Computed values

the aqueous cleavage of the Ta-O bond of TaO(OH)2-OTaO(OH)2 (a cluster model of Ta2O5) by HO2⁻ (keeping its O-O bond), 3 further explicit waters, etchant at 1 mol/L, a path on which the metal first binds the new group / ωB97M-V/SMD//B3LYP-D4 (remark: this method missed its lab check; includes the metal's uptake of water; the metal may hold too few waters; forms with a further bridge, which can be much lower, were left out) / ΔG of the reactant complex vs. separated reactants (25 °C) -88.3 kJ mol⁻¹ / ΔG for forming the first intermediate, with the bond unbroken and a new non-water ligand on the metal, from the separate reactants at 25 °C -120.3 kJ mol⁻¹ / relative free energy of the bond-intact second intermediate bearing a new non-aqua ligand on the metal (25 °C, sum of isolated reactants set to zero) -112.1 kJ mol⁻¹ / Gibbs energy ΔG at 25 °C of the third TS referenced to the separated reactants (Ta–O bond formation accompanied by 2 hydrogen transfers) -105.9 kJ mol⁻¹ / IM3 free energy (ΔG) measured from the separate reactants at 25 °C with a new group other than water attached to the metal before bond cleavage -143.4 kJ mol⁻¹ / Gibbs free energy of the product complex relative to the separated reactants at 25 °C -87.7 kJ mol⁻¹
Ti–N bond cleavage in Ti(OH)3-NHTi(OH)3 (a cluster model of an oxidized titanium nitride surface) by HCl in aqueous solution, explicit solvation by 3 extra waters, 1 molar etchant in preassociated form, bond from metal to entering group formed first / r2SCAN-D4/SMD//B3LYP-D4 (remark: this method missed its lab check; includes the metal's uptake of water; the metal may hold too few waters; forms with a further bridge, which can be much lower, were left out) / ΔG of the reactant complex vs. separated reactants (25 °C) -40.9 kJ mol⁻¹ / G(intermediate) − G(separated reactants) at 25 °C (bond intact, new non-aqua ligand on the metal) -38.5 kJ mol⁻¹ / Gibbs free energy of TS2 (Ti–N bond cleavage) relative to the separated reactants at 25 °C -29.3 kJ mol⁻¹ / Gibbs free energy of the product complex relative to the separated reactants at 25 °C -101.1 kJ mol⁻¹
the aqueous cleavage of the Si-H bond of SiH(SiH3)2-H (a cluster model of silicon) by HF2⁻ with NH4⁺, 3 further explicit waters, etchant at 1 mol/L, its parts already together, associative path / PBE0-D3(BJ)/SMD//B3LYP-D4 (remark: this method missed its lab check) / ΔG of the reactant complex vs. separated reactants (25 °C) 29.8 kJ mol⁻¹ / first transition-state Gibbs energy referenced to infinitely separated reactants (silicon–fluorine bond formation and 2 hydrogen transfers, 25 °C) 73.4 kJ mol⁻¹ / ΔG of the adduct intermediate with respect to the separate reactants at 25 °C 68.2 kJ mol⁻¹ / free energy of the second transition state (Si–H bond breaking and hydrogen transfer) with respect to the isolated reactants at 25 °C 83.1 kJ mol⁻¹ / Gibbs free energy of the product complex relative to the separated reactants at 25 °C -20.5 kJ mol⁻¹
the aqueous cleavage of the Si-Ge bond of Si(GeH3)3-GeH3 (a cluster model of SiGe) by HF2⁻, 3 further explicit waters, etchant at 1 mol/L, associative path / LC-ωPBE-D3(BJ)/SMD//B3LYP-D4 (remark: this method missed its lab check) / ΔG of the reactant complex vs. separated reactants (25 °C) 29.0 kJ mol⁻¹ / first transition-state Gibbs energy referenced to infinitely separated reactants (silicon–fluorine bond formation and 2 hydrogen transfers, 25 °C) 83.4 kJ mol⁻¹ / G_rel of the 1st intermediate (adduct, T = 25 °C, referenced to separated reactants) 80.3 kJ mol⁻¹ / Gibbs free energy of TS2 (Si–Ge bond cleavage) relative to the separated reactants at 25 °C 124.5 kJ mol⁻¹ / G_rel of intermediate 2 after bond scission and attachment of a new group to the center (25 °C, reference: separated reactants) 117.0 kJ mol⁻¹ / Gibbs free energy of the product complex relative to the separated reactants at 25 °C -8.3 kJ mol⁻¹
Sn–O bond scission in Sn(OH)3-OSn(OH)3, a molecular model of SnO2, via acidic hydrolysis with H3O⁺ in water, with 3 extra water molecules treated explicitly, 1 mol L⁻¹ etchant, via hydrolysis / PBE0-D3(BJ)/SMD//B3LYP-D4 (remark: this method missed its lab check; includes the metal's uptake of water; the metal may hold too few waters; forms with a further bridge, which can be much lower, were left out) / ΔG of the reactant complex vs. separated reactants (25 °C) -64.4 kJ mol⁻¹ / free energy barrier to Sn–O bond breaking measured from the isolated reactants at 25 °C -21.1 kJ mol⁻¹ / Gibbs free energy of the product complex relative to the separated reactants at 25 °C -51.0 kJ mol⁻¹
the aqueous cleavage of the Ta-O bond of TaO(OH)2-OTaO(OH)2 (a cluster model of Ta2O5) by oxalic acid, 3 further explicit waters, etchant at 1 mol/L / r2SCAN-D4/SMD//B3LYP-D4 (remark: this method missed its lab check; includes the metal's uptake of water; the metal may hold too few waters; forms with a further bridge, which can be much lower, were left out) / ΔG of the reactant complex vs. separated reactants (25 °C) -69.1 kJ mol⁻¹ / Gibbs free energy of the product complex relative to the separated reactants at 25 °C -92.8 kJ mol⁻¹
neutral Si–N hydrolysis of Si(OH)3-NH2 (Si3N4 cluster model) in water, no further explicit waters, etchant at 1 mol/L, associative path / r2SCAN-D4/SMD//B3LYP-D4 (remark: this method missed its lab check) / ΔG of the reactant complex vs. separated reactants (25 °C) 4.2 kJ mol⁻¹ / ΔG at 25 °C from the separated reactants to the first transition state (Si–O bond formation with hydrogen transfer) 77.0 kJ mol⁻¹ / ΔG of the adduct intermediate with respect to the separate reactants at 25 °C -16.7 kJ mol⁻¹ / Gibbs free energy of TS2 (Si–N bond cleavage) relative to the separated reactants at 25 °C -5.0 kJ mol⁻¹ / Gibbs free energy of the product complex relative to the separated reactants at 25 °C -49.3 kJ mol⁻¹
the aqueous cleavage of the Si-H bond of Si(OH)-H on an edge of a ten-atom cage cut from silicon and capped with H, as on a (100) face (a cluster model of silicon) by F⁻, 3 further explicit waters, etchant at 1 mol/L, associative path / r2SCAN-D4/SMD//B3LYP-D4 (remark: this method missed its lab check) / ΔG of the reactant complex vs. separated reactants (25 °C) 10.9 kJ mol⁻¹ / ΔG of the adduct intermediate with respect to the separate reactants at 25 °C 22.1 kJ mol⁻¹ / G_rel of TS2 (Si-H scission, 2 H transfers, T = 25 °C, isolated reactants as zero) 66.7 kJ mol⁻¹ / Gibbs free energy of the product complex relative to the separated reactants at 25 °C -54.9 kJ mol⁻¹
the aqueous cleavage of the Si-N bond of SiF3-NHSiH3 (a cluster model of silicon nitride) by HF with HCl, 3 further explicit waters, etchant at 1 mol/L, its parts already together, associative path / r2SCAN-D4/SMD//B3LYP-D4 (remark: this method missed its lab check) / ΔG of the reactant complex vs. separated reactants (25 °C) 21.5 kJ mol⁻¹ / ΔG_TS1 relative to the sum of the isolated reactants (Si–F bond making, T = 25 °C) 31.5 kJ mol⁻¹ / G_rel of the 1st intermediate (adduct, T = 25 °C, referenced to separated reactants) 17.5 kJ mol⁻¹ / ΔG of the second intermediate vs. separated reactants (adduct, 25 °C) -26.3 kJ mol⁻¹ / Gibbs free energy change from the separate reactants to transition state 3 (forming the Si–O bond and transferring H) at 25 °C -18.3 kJ mol⁻¹ / G_rel of the 3rd intermediate (adduct, T = 25 °C, zero at isolated reactants) -46.7 kJ mol⁻¹
Ge–H cleavage of GeF3-H by F⁻ (in water), 3 additional explicit water molecules, 1 M etchant, associative mechanism / DLPNO-CCSD(T)/CBS//B3LYP-D4 plus ωB97M-V/SMD solvation (remark: this method missed its lab check) / ΔG of the reactant complex vs. separated reactants (25 °C) 32.6 kJ mol⁻¹ / ΔG of the adduct intermediate with respect to the separate reactants at 25 °C -6.2 kJ mol⁻¹ / Gibbs energy of the second transition state relative to the separated reactants (Ge-F forms, Ge-H breaks and 3 H transfers, 25 °C) 98.0 kJ/mol / Gibbs free energy of the product complex relative to the separated reactants at 25 °C -34.8 kJ mol⁻¹
attack of aqueous HF on Ge(SiH3)3–H (molecular model of SiGe) with Ge–H bond rupture, 3 additional explicit water molecules, 1 M etchant, direct pathway without adduct formation / PBE0-D3(BJ)/SMD//B3LYP-D4 (remark: this method missed its lab check) / ΔG of the reactant complex vs. separated reactants (25 °C) 32.1 kJ mol⁻¹ / activation free energy ΔG‡ for Ge–H scission with Ge–F bond formation and H transfer at 25 °C (referenced to infinitely separated reactants) 146.0 kJ mol⁻¹ / Gibbs free energy of the product complex relative to the separated reactants at 25 °C 43.6 kJ mol⁻¹
the aqueous cleavage of the Si-Si bond of Si(OH)3-SiH3 (a cluster model of silicon) by HF with H3O⁺, 3 further explicit waters, etchant at 1 mol/L, its parts already together, associative path / ωB97M-V/SMD//B3LYP-D4 (remark: this method missed its lab check) / ΔG of the reactant complex vs. separated reactants (25 °C) 26.4 kJ mol⁻¹ / ΔG at 25 °C from the separated reactants to the first transition state (Si–F bond formation with hydrogen transfer) 58.2 kJ mol⁻¹ / ΔG of the adduct intermediate with respect to the separate reactants at 25 °C 55.1 kJ mol⁻¹ / ΔG(25 °C) for separated reactants → TS2 (2 H transfers accompanying Si–Si cleavage) 94.3 kJ mol⁻¹ / Gibbs free energy of the product complex relative to the separated reactants at 25 °C -113.3 kJ mol⁻¹
Ge–Ge bond scission in GeH2(GeH3)-GeH3 (Ge cluster model) by aqueous HF2⁻ in the presence of NH4⁺, extra explicit H2O: 3, etchant: 1 mol/L, preassociated, pathway: direct, no adduct / PBE0-D3(BJ)/SMD//B3LYP-D4 (remark: this method missed its lab check) / ΔG of the reactant complex vs. separated reactants (25 °C) 25.9 kJ mol⁻¹ / Gibbs energy of the first intermediate relative to the separated reactants (with the bond broken and a new group on the center, 25 °C) 150.4 kJ/mol / G_rel of intermediate 2 after bond scission and attachment of a new group to the center (25 °C, reference: separated reactants) 158.3 kJ mol⁻¹ / Gibbs free energy of the product complex relative to the separated reactants at 25 °C 50.0 kJ mol⁻¹
the aqueous oxidation of the Si-H bond of Si(OSiH3)3-H (a cluster model of silicon's native oxide) by HO2⁻, 3 further explicit waters, etchant at 1 mol/L, multistep oxidation / ωB97M-V/C-PCM//B3LYP-D4 (remark: this method missed its lab check) / ΔG of the reactant complex vs. separated reactants (25 °C) 30.6 kJ mol⁻¹ / ΔG_TS1 relative to the sum of the isolated reactants (Si–O bond making, T = 25 °C) 33.6 kJ mol⁻¹ / ΔG of the adduct intermediate with respect to the separate reactants at 25 °C -7.5 kJ mol⁻¹ / Gibbs free energy of the product complex relative to the separated reactants at 25 °C -460.2 kJ mol⁻¹
the aqueous cleavage of the Si-O bond of Si(CH3)(OH)2-OSi(OH)3 (a cluster model of a low-k organosilicate) by F⁻, 3 further explicit waters, etchant at 1 mol/L, associative path / ωB97M-V/C-PCM//B3LYP-D4 (remark: this method missed its lab check) / ΔG of the reactant complex vs. separated reactants (25 °C) -5.1 kJ mol⁻¹ / ΔG_TS1 relative to the sum of the isolated reactants (Si–F bond making, T = 25 °C) 42.0 kJ mol⁻¹ / ΔG of the adduct intermediate with respect to the separate reactants at 25 °C 25.5 kJ mol⁻¹ / Gibbs free energy of TS2 (Si–O bond cleavage) relative to the separated reactants at 25 °C 57.0 kJ mol⁻¹ / Gibbs free energy of the product complex relative to the separated reactants at 25 °C 34.2 kJ mol⁻¹
hydrolytic cleavage of the Si-Si bond of Si(OH)3-SiH3 in liquid water (cluster model for Si), +6 explicit H2O, pure H2O, associative / ωB97M-V/C-PCM//B3LYP-D4 (remark: this method missed its lab check) / ΔG of the reactant complex vs. separated reactants (25 °C) 7.1 kJ mol⁻¹ / ΔG of the adduct intermediate with respect to the separate reactants at 25 °C 83.4 kJ mol⁻¹ / G(TS2) − G(separated reactants) for Si–Si cleavage with H transfer at 25 °C 95.0 kJ mol⁻¹ / Gibbs free energy of the product complex relative to the separated reactants at 25 °C -107.8 kJ mol⁻¹
the aqueous cleavage of the Si-N bond of Si(OH)3-NH2 (a cluster model of silicon nitride) by OH⁻ with N(CH3)4⁺, 3 further explicit waters, etchant at 1 mol/L, its parts already together, associative path / ωB97M-V/SMD//B3LYP-D4 (remark: this method missed its lab check) / ΔG of the reactant complex vs. separated reactants (25 °C) -11.8 kJ mol⁻¹ / ΔG_TS1 relative to the sum of the isolated reactants (Si–O bond making, T = 25 °C) 37.2 kJ mol⁻¹ / G_rel of the 1st intermediate (adduct, T = 25 °C, referenced to separated reactants) 16.7 kJ mol⁻¹ / ΔG(separated reactants → TS2) at 25 °C (H transfer) 24.5 kJ mol⁻¹ / ΔG of the second intermediate vs. separated reactants (adduct, 25 °C) -0.7 kJ mol⁻¹ / G_rel of the 3rd intermediate (adduct, T = 25 °C, zero at isolated reactants) -9.3 kJ mol⁻¹
aqueous cleavage of the Si-Si bond of Si(BH3⁻)(SiH3)(OH)-SiH3 (a cluster model of silicon with boron) by OH⁻, 3 additional explicit water molecules, 1 M etchant, associative mechanism / DLPNO-CCSD(T)/CBS//B3LYP-D4 plus ωB97M-V/SMD solvation (remark: this method missed its lab check; continuum solvation is poor at so high a charge) / ΔG of the reactant complex vs. separated reactants (25 °C) 11.2 kJ mol⁻¹ / ΔG_TS1 relative to the sum of the isolated reactants (Si–O bond making, T = 25 °C) 82.6 kJ mol⁻¹ / G_rel of the 1st intermediate (adduct, T = 25 °C, referenced to separated reactants) 71.6 kJ mol⁻¹ / G_rel of intermediate 2 after bond scission and attachment of a new group to the center (25 °C, reference: separated reactants) 19.2 kJ mol⁻¹ / free energy of the H-transfer transition state TS3 relative to the isolated reactants at 25 °C 28.9 kJ mol⁻¹ / Gibbs free energy of the product complex relative to the separated reactants at 25 °C -69.7 kJ mol⁻¹
the aqueous cleavage of the Si-O bond of Si(OSiH3)F2-OSiH3 (a cluster model of SiO2) by HF, 6 further explicit waters, etchant at 1 mol/L, associative path / ωB97M-V/SMD//B3LYP-D4 (remark: this method missed its lab check) / ΔG of the reactant complex vs. separated reactants (25 °C) 35.5 kJ mol⁻¹ / ΔG_TS1 relative to the sum of the isolated reactants (Si–F bond making, T = 25 °C) 37.3 kJ mol⁻¹ / G_rel of the 1st intermediate (adduct, T = 25 °C, referenced to separated reactants) 6.9 kJ mol⁻¹ / G_rel(TS2) at 25 °C (Si–O bond making, isolated reactants = 0) 36.7 kJ mol⁻¹ / ΔG of the second intermediate vs. separated reactants (adduct, 25 °C) 27.0 kJ mol⁻¹ / free energy of the H-transfer transition state TS3 relative to the isolated reactants at 25 °C 41.0 kJ mol⁻¹
the aqueous cleavage of the Si-H bond of Si(GeH3)2F-H (a cluster model of SiGe) by OH⁻, 3 further explicit waters, etchant at 1 mol/L, associative path / ωB97M-V/C-PCM//B3LYP-D4 (remark: this method missed its lab check) / ΔG of the reactant complex vs. separated reactants (25 °C) 36.7 kJ mol⁻¹ / ΔG of the adduct intermediate with respect to the separate reactants at 25 °C -33.7 kJ mol⁻¹ / G_rel of TS2 (Si-H scission, 2 H transfers, T = 25 °C, isolated reactants as zero) 24.3 kJ mol⁻¹ / Gibbs free energy of the product complex relative to the separated reactants at 25 °C -102.3 kJ mol⁻¹
aqueous cleavage of the B-O bond of [B(OH)3-OSiH3]⁻ (a cluster model of borosilicate glass) by water, 3 further explicit waters, in pure water, dissociative path / ωB97M-V/SMD//B3LYP-D4 (remark: this method missed its lab check) / ΔG of the reactant complex vs. separated reactants (25 °C) 4.2 kJ mol⁻¹ / Gibbs energy of the first transition state relative to the separated reactants (B-O breaks, 25 °C) 39.4 kJ/mol / free energy of the bond-cleaved intermediate (no replacement group bound) with respect to the isolated reactants at 25 °C 9.0 kJ mol⁻¹ / G_rel(TS2) at 25 °C (B–O bond making, isolated reactants = 0) 41.7 kJ mol⁻¹ / Gibbs free energy of the product complex relative to the separated reactants at 25 °C 16.0 kJ mol⁻¹
aqueous cleavage of the Si-O bond of Si(OH)3-OAl(OH)3⁻ (a cluster model of a silicate of Al) by H3PO4, 3 additional explicit water molecules, 1 M etchant, associative mechanism / r2SCAN-D4/SMD//B3LYP-D4 (remark: this method missed its lab check; includes the metal's uptake of water; the metal may hold too few waters; forms with a further bridge, which can be much lower, were left out) / ΔG of the reactant complex vs. separated reactants (25 °C) -32.6 kJ mol⁻¹ / ΔG_TS1 relative to the sum of the isolated reactants (Si–O bond making, T = 25 °C) 43.0 kJ mol⁻¹ / G_rel of the 1st intermediate (adduct, T = 25 °C, referenced to separated reactants) 28.5 kJ mol⁻¹ / ΔG(separated reactants → TS2) at 25 °C (H transfer) 33.2 kJ mol⁻¹ / ΔG of the second intermediate vs. separated reactants (adduct, 25 °C) 30.4 kJ mol⁻¹ / relative Gibbs energy of TS3 (Si-O scission, 25 °C, separated reactants = 0) 46.0 kJ mol⁻¹
the aqueous oxidation of the Ge-Si bond of GeH(SiH3)(OH)-SiH3 (a cluster model of SiGe) by HO2⁻, 3 further explicit waters, etchant at 1 mol/L, multistep oxidation / LC-ωPBE-D3(BJ)/SMD//B3LYP-D4 (remark: this method missed its lab check) / ΔG of the reactant complex vs. separated reactants (25 °C) 21.7 kJ mol⁻¹ / ΔG (separated reactants → intermediate, bond uncleaved, T = 25 °C) 12.3 kJ mol⁻¹ / Gibbs energy of the second transition state relative to the separated reactants (Ge-O forms, Ge-Si breaks and O-O breaks, 25 °C) 67.5 kJ/mol / Gibbs free energy of the product complex relative to the separated reactants at 25 °C -443.0 kJ mol⁻¹
Si–C bond cleavage by aqueous OH⁻ in the low-k organosilicate cluster model Si(OSiH3)2(OH)-CH3, 3 additional explicit water molecules, 1 M etchant, associative mechanism / LC-ωPBE-D3(BJ)/SMD//B3LYP-D4 (remark: this method missed its lab check) / ΔG of the reactant complex vs. separated reactants (25 °C) -7.2 kJ mol⁻¹ / ΔG at 25 °C from the separated reactants to the first transition state (Si–O bond formation with hydrogen transfer) 61.5 kJ mol⁻¹ / ΔG of the adduct intermediate with respect to the separate reactants at 25 °C 34.1 kJ mol⁻¹ / Gibbs energy of the Si–C cleavage/H-transfer transition state (TS2) at 25 °C measured from the reactants at infinite separation 145.5 kJ mol⁻¹ / Gibbs free energy of the product complex relative to the separated reactants at 25 °C -91.2 kJ mol⁻¹